Calculated properties

rigid-ion Morse (force field) predicts that tetragonal BaO$_3$Ti in P4mm (ε$_{biax}$ = -2.4% in the (110) plane) (remark: doubtful) has an energy relative to the unstrained cell of 16.89 meV/atom and a mean in-plane stress, positive in tension of -9.105 GPa.